{"compound": "Rb3FeS3", "space_group": "Cmce, #64", "method": "DFT-r2SCAN", "density [g/cm³]": 3.14, "energy above competing phases [meV/atom]": -22, "cohesive energy [eV/atom]": 3.44}
{"compound": "SrZnBi2", "space_group": "I4/mmm, #139", "method": "r²SCAN+rVV10", "density [g/cm³]": 8.08, "energy above competing phases [meV/atom]": 18, "cohesive energy [eV/atom]": 2.71, "states at Fermi level [per eV per atom]": 0.16}
{"compound": "In12V3SbO28", "space_group": "P1, #1", "system": "ISPIN = 1", "method": "DFT-r2SCAN", "density [g/cm³]": 6.61, "cohesive energy [eV/atom]": 4.78}
{"compound": "ZrCu3Si2", "space_group": "C2/m", "method": "DFT-r2SCAN", "density [g/cm³]": 6.70, "energy above competing phases [meV/atom]": 33, "cohesive energy [eV/atom]": 4.85, "states at Fermi level [per eV per atom]": 0.26}
{"compound": "ordered Sn0.5Si0.5Se2", "space_group": "I-4, #82", "method": "DFT-r2SCAN", "density [g/cm³]": 4.33, "energy above competing phases [meV/atom]": 15, "cohesive energy [eV/atom]": 3.47}
{"compound": "Ba2CaO3", "space_group": "P-3m1", "method": "DFT-r2SCAN", "density [g/cm³]": 5.39, "energy above competing phases [meV/atom]": 89, "cohesive energy [eV/atom]": 5.27}
{"compound": "Mn3Co", "space_group": "Immm, #71", "method": "DFT-r2SCAN", "density [g/cm³]": 7.18, "energy above competing phases [meV/atom]": 46, "cohesive energy [eV/atom]": 3.73, "states at Fermi level [per eV per atom]": 0.49}
{"compound": "Bi4Sb2S9", "space_group": "P21/m", "method": "r²SCAN+rVV10", "density [g/cm³]": 6.06, "energy above competing phases [meV/atom]": 8, "cohesive energy [eV/atom]": 3.30}
{"compound": "Al28BC21", "space_group": "R3", "method": "DFT-r2SCAN", "density [g/cm³]": 3.01, "cohesive energy [eV/atom]": 5.48, "states at Fermi level [per eV per atom]": 0.093}
{"compound": "Be2SnSiAs4", "space_group": "I-4", "method": "r²SCAN+rVV10", "density [g/cm³]": 4.73, "energy above competing phases [meV/atom]": 14, "cohesive energy [eV/atom]": 3.80}
{"compound": "lanthanum oxysulfate (La2O2(SO4))", "space_group": "C2/c, #15", "method": "r²SCAN+rVV10", "density [g/cm³]": 5.51, "energy above competing phases [meV/atom]": -134, "cohesive energy [eV/atom]": 6.20, "measured": "density = 5.58 g/cm³ (X-ray density)"}
{"compound": "Dy3Se2", "space_group": "R-3m", "method": "r²SCAN+rVV10", "density [g/cm³]": 8.33, "energy above competing phases [meV/atom]": 2, "states at Fermi level [per eV per atom]": 0.49}
{"compound": "TiFe14Ge", "space_group": "Cmmm, #65", "method": "DFT-r2SCAN", "density [g/cm³]": 7.79, "energy above competing phases [meV/atom]": 31, "cohesive energy [eV/atom]": 4.68, "states at Fermi level [per eV per atom]": 0.49}
{"compound": "AgMg2GaS4", "space_group": "I-42m, #121", "method": "r²SCAN+rVV10", "density [g/cm³]": 3.36, "energy above competing phases [meV/atom]": 27, "cohesive energy [eV/atom]": 3.90}
{"compound": "C40 tantalum disilicide", "space_group": "P6_222, #180", "method": "DFT-r2SCAN", "density [g/cm³]": 9.12, "energy above competing phases [meV/atom]": -99, "cohesive energy [eV/atom]": 6.20, "states at Fermi level [per eV per atom]": 0.31, "measured": "density = 9.14 g/cm³ (hexagonal, theoretical density)"}
{"compound": "Ca3Ni4Cr(SO4)8", "space_group": "P-1, #2", "method": "r²SCAN+U", "density [g/cm³]": 3.40, "energy above competing phases [meV/atom]": 37}